Computed values

According to r²SCAN, CsKNaSb (P-3m1) (uniaxial ε_[11-20] = -4.5%, ε_⊥ = 0) has an energy relative to the unstrained cell of 8.373 meV/atom and a uniaxial stress, positive in tension of -1.500 GPa.